Computed values

Compound, Space group, Case, Functional, Remark, Formation enthalpy [eV atom⁻¹], experimental value
trigonal NiPtSi, P3m1, -, DFT (PBE), -, -0.54, -
Mg2Sn2S3Se, Cm, -, SevenNet-l3i5 (machine-learned potential), -, -0.83, -
trigonal ordered In0.25Ga0.75Te0.5Se0.5, P3m1, -, PBE+D3, doubtful: it includes the strain energy of another functional's geometry, -0.43, -
Zr2SnHfTe8, -, two-dimensional (2D) nanosheet, PET-OMat-S (machine-learned potential), -, -0.66, -
tetragonal NbTiCa2O6, P4/mmm, -, PW91, doubtful: it includes the strain energy of another functional's geometry, -3.04, -
tetragonal Au5Cu3, I4/mmm, -, DFT (PBE), doubtful: it includes the strain energy of another functional's geometry, 0.02, -
monoclinic In2AgNi, P2/m, -, revTPSS, doubtful: it includes the strain energy of another functional's geometry, -0.05, -
tetragonal ZrBaO2I2, P4mm, -, DFT (PBE), doubtful: it includes the strain energy of another functional's geometry, -2.33, -
Fe2Pt3Ni3, Pmm2, -, DFT (PBE), doubtful: it includes the strain energy of another functional's geometry, -0.14, -
tetragonal Co2MnO4, I41/amd, -, DFT-LDA, -, -1.48, -
trigonal ReMoSe2Te2, P3m1, -, r²SCAN+D3(BJ), -, -0.23, -
Zr2CO, R-3m, -, SevenNet-l3i5 (machine-learned potential), -, -1.77, -
SnGeC4, P3m1, -, LAK, -, 1.18, -
hexagonal ordered WSe0.5Te1.5, P-6m2, P3m1 order with 0% unlike pairs, rev-vdW-DF2, -, -0.15, -
rhombohedral WHf4C5, R-3m, -, r²SCAN+rVV10, doubtful: it includes the strain energy of another functional's geometry, -0.95, -
tetragonal ZnSn2CuO4, P4mm, -, DFT-LDA, doubtful: it includes the strain energy of another functional's geometry, -1.07, -
monoclinic ordered InGa0.5Al0.5Se3, Cm, -, PBE+D3, doubtful: it includes the strain energy of another functional's geometry, -0.58, -
orthorhombic ordered Sc0.5In0.5N, Pna21, -, DFT-LDA, -, -1.07, -
Ni2In-type InCu2, -, -, DFT (PBEsol), -, 0.05, formation enthalpy -24 kJ/mol (η)
tetragonal Sn2PbBaO6, P4/mmm, -, DFT (PBE), doubtful: it includes the strain energy of another functional's geometry, -1.73, -
hexagonal MgLi2Sb, P63/mmc, -, PET-MAD-S 1.6 (machine-learned potential), -, -0.42, -
orthorhombic Zr2Pb2N3Br3, Pmm2, -, r2SCAN meta-GGA, doubtful: it includes the strain energy of another functional's geometry, -0.65, -
orthorhombic Cu6GeGa, Pmm2, -, DFT (PBE), doubtful: it includes the strain energy of another functional's geometry, -0.04, -
PbSnSe2Te, R3m, -, rVV10, -, -0.30, -
trigonal Mn2PCl, P3m1, spins ferromagnetic, PW91, doubtful: it includes the strain energy of another functional's geometry, -0.23, -
monoclinic ordered In0.5Ga0.5Sb, Cm, -, MACE-MPA-0 (machine-learned potential), -, 0.00, -
InGa4As3Sb2, Cm, -, DFT (PBE), -, -0.25, -
monoclinic ordered Si0.75Sn0.25, Cm, -, r2SCAN meta-GGA, -, 0.50, -
rhombohedral PbSi6C7, R3m, -, MACE-MPA-0 (machine-learned potential), -, 0.05, -
tetragonal ReMoB2, I41md, -, MACE-MPA-0 (machine-learned potential), -, -0.32, -
AuInCr4Te8, F-43m, -, DFT (PBEsol), -, -0.14, -
monoclinic MnSr2TeO6, C2/m, -, DFT (PBE), doubtful: it includes the strain energy of another functional's geometry, -2.03, -